Simulation summary

Compound, System, Functional, Remark, Quadrupole coupling C_Q of ¹⁷O [MHz]
amorphous In-Ga-Zn oxide (In:Ga:Zn = 10:1:1), "O atom (bonded to 2 In and 1 Ga at 1.84 to 2.26 Å), defect-free, quenched sample 4", LAK on r2SCAN geometries, such values missed their lab check; a learned potential made the glass, 5.06
amorphous InGaZnO4 (cooled at 270 K/ps), "O atom (bonded to 1 In, 1 Ga and 1 Zn; 2.48 Å from the defect) at an O vacancy holding one H (charge -1; as H on metal; the missing O was bonded to 2 In and 2 Ga; nearest metals Ga at 2.1 Å, In at 2.4 Å, Ga at 2.4 Å, In at 2.8 Å and In at 3.2 Å)", HSE06 on r2SCAN geometries, "such values missed their lab check; a learned potential made the glass; it may ionize in a larger cell; metals trap two of the electrons, and in HSE06 such forms are almost never as stable as charge +1; includes a lasting rearrangement of the glass", 5.17
amorphous In-Ga-Zn-O (In:Ga:Zn = 5:1:6), "O atom (bonded to 1 Ga and 2 Zn; 2.79 Å from the defect) at an O vacancy (charge +2; the missing O was bonded to 1 In, 1 Ga and 2 Zn; nearest metals In at 2.2 Å, Zn at 2.6 Å, Zn at 2.8 Å, Ga at 2.9 Å and Zn at 3.0 Å)", LAK on r2SCAN geometries, such values missed their lab check; a learned potential made the glass; the structure isn't a minimum in HSE06, -3.55
amorphous In-Ga-Zn oxide (In:Ga:Zn = 2:1:1), "O atom (bonded to 1 In and 3 Zn; 3.54 Å from the defect) at interstitial H (charge +1; as a hydroxyl; nearest metals Zn at 2.3 Å, In at 2.6 Å, In at 2.7 Å, In at 2.9 Å and In at 2.9 Å)", LAK on r2SCAN geometries, such values missed their lab check; a learned potential made the glass, 3.52